First-principles data

SiGe3N4 [Pm]; DFT-HSE06; mean atomic volume 14 A^3/atom
YHfNO2 [I212121]; optB88-vdW+U; calculated band gap E_g 2.5 eV